Calculated properties

| Crystal | Symmetry | Case | Method | Result | measured |
|---|---|---|---|---|---|
| hexagonal GeSb4Te7 | P-3m1 | - | r2SCAN+rVV10 | calculated largest gap near E$_F$ 0.335 eV; calculated gap between the highest occupied and lowest unoccupied levels 0.335 eV | GeSb4Te7 (amorphous): optical gap 0.5 eV (film, optical transmission) |
| PdCo$_3$Fe$_4$(100) surface | I4/mmm | 3.8 Å film | DFT (PBEsol) | calculated E$_g$ 0.00 eV | - |